Calculated properties

Compound  Symmetry  System  Functional  Remark  Result
RhAgCu5Al  Pmm2  -  HSE  -  density of states within about 0.4 eV of the Fermi level 0.298 states/eV per atom
chromium tetraboride  No. 71  N atom occupying a B lattice site, site fraction 1/24  r2SCAN-L  -  density of states within about 0.4 eV of the Fermi level 0.143 states/eV per atom
Mg6CrNiO8  No. 123  neutral missing O atom (next to 4 Mg and 2 Ni), 32-atom supercell  GGA-PBEsol  -  density of states within about 0.4 eV of the Fermi level 0.164 states/eV per atom; spin polarisation near the Fermi level -16.95 %; net spin moment of the cell 8.386 μB; largest spin moment on one atom 2.893 μB
Ru3Rh  No. 187  Co atom occupying a Rh lattice site (site 2 of 2), dopant: Co, 11.1%  r²SCAN  doubtful  net spin moment of the cell 1.448 μB